First-principles data

Calculations on the reaction HfCl4 → HfCl3* + Cl* (opening one of the surface's Si-O bonds) on SiO2(101) in the α-cristobalite phase functionalized with Si-H groups at 4.9 nm⁻² (10 Pa gas pressure, 1.63 nm² cell) with transition-state theory on rev-vdW-DF2//r²SCAN+rVV10 (remark: this method missed its lab check on sticking probabilities; with estimated vibrations) yield a log10(k/s⁻¹) from the adsorbed state at 250 °C of -3.0.